Calculated properties

We ran AM05 on GeO2 (space group P6322) and found that its conduction-band effective mass is 0.46 m_0.

We ran non-SCC DFTB+LJ (tight binding) on BN (space group P-6m2) (remark: doubtful) and found that its conduction-band effective mass is 0.80 m_0.

When Y2Sc4AlGaN8 (space group P1) is calculated with SCAN, the conduction-band effective mass is 0.33 m_0.

We ran rVV10 on an ultrathin sheet of ordered Sn0.5Ge0.5F2 (space group P21) (number of layers: 2) (remark: doubtful) and found that its conduction-band effective mass is 0.89 m_0.

We ran SCAN on B4PN3 (space group P-43m) and found that its conduction-band effective mass is 0.35 m_0.

When Al4NAs3 (space group I-42m) is calculated with DFT (PBE), the conduction-band effective mass is 0.15 m_0.

We ran LDA (VWN) on a sheet of 3R-WS2 (space group R3m) (2 layers) and found that its conduction-band effective mass is 0.64 m_0.

When In2AlPSb2 (space group Cm) is calculated with DFT (PBEsol) (remark: doubtful: the gap is so narrow that the bands may be inverted), the conduction-band effective mass is 0.04 m_0.

We ran rSCAN on an ultrathin sheet of AlCl3 (space group C2/m) (number of layers: 2) (remark: doubtful) and found that its conduction-band effective mass is 1.14 m_0.

We ran r²SCAN+D4 on Na2AgIn3S6 (space group C2/m) (remark: doubtful) and found that its conduction-band effective mass is 0.40 m_0.

When an ultrathin sheet of Sn6TeSSe10 is calculated with PBEsol+D3(BJ) (remark: doubtful), the conduction-band effective mass is 0.31 m_0.

We ran DFT (PBEsol) on Ge3Sn3N8 (space group Pm) and found that its conduction-band effective mass is 0.16 m_0.

We ran DFT (PBE) on YInGa2Al2N6 (space group Cm) and found that its conduction-band effective mass is 0.18 m_0.

We ran r²SCAN+D3(BJ) on ordered SnS1.5Se0.5 (space group C2/m) (remark: doubtful) and found that its conduction-band effective mass is 0.47 m_0.

We ran DFT (PBEsol) on InGa2Al3AsP5 (space group Cm) and found that its conduction-band effective mass is 0.22 m_0.

We ran PBE+D3(BJ) on a sheet of ZrNCl (space group R-3m) (2 layers) and found that its conduction-band effective mass is 0.57 m_0.

When ZrHfTiGeO8 (space group Pm) is calculated with DFT (PBEsol), the conduction-band effective mass is 1.56 m_0.

When RbSn4P3O12 (space group F-43c) is calculated with LAK, the conduction-band effective mass is 1.13 m_0.

We ran PBE+D3(BJ) on an ultrathin sheet of ordered Mo0.5W0.5S2 (space group Cm) (number of layers: 2) (remark: doubtful) and found that its conduction-band effective mass is 0.75 m_0.

We ran DFT (r2SCAN) on InGa2Al3P6 (space group P31m) and found that its conduction-band effective mass is 0.32 m_0.

When Ba4SnPbO8 (space group Cmmm) is calculated with DFT (r2SCAN), the conduction-band effective mass is 0.48 m_0.

When an ultrathin sheet of PbSeO3 is calculated with DFT (PBEsol), the conduction-band effective mass is 1.06 m_0.

We ran PBEsol+D3(BJ) on ordered In0.5Al0.5P (space group Cm) (remark: doubtful) and found that its conduction-band effective mass is 0.22 m_0.

When Cd3F2Br3Cl (space group Fmm2) is calculated with PBEsol+D3(BJ) (remark: doubtful: it relaxed to a cell whose proportions differ from the given one's by over 8%), the conduction-band effective mass is 0.30 m_0.

We ran DFT (r2SCAN) on BaCa3Zr4O12 (space group P-42m) and found that its conduction-band effective mass is 0.89 m_0.

When HfSnGeSiO8 (space group P-1) is calculated with DFT-LDA, the conduction-band effective mass is 0.37 m_0.

When Cd2Zn2Te3Se (space group R3m) is calculated with DFT (r2SCAN), the conduction-band effective mass is 0.13 m_0.

We ran r²SCAN+rVV10 on MnZnCl4 (space group C2/m) and found that its conduction-band effective mass is 1.08 m_0.

We ran DFT (PBEsol) on BiSbP2O8 (space group Pm) (remark: doubtful) and found that its conduction-band effective mass is 0.55 m_0.

We ran DFT (PBEsol) on Al2PSb (space group P-4m2) and found that its conduction-band effective mass is 0.23 m_0.

When SnWO5 (space group Pmc21) is calculated with DFT (r2SCAN), the conduction-band effective mass is 1.49 m_0.

We ran PBE+D3(BJ) on MgCdZn2Te4 (space group Cm) and found that its conduction-band effective mass is 0.09 m_0.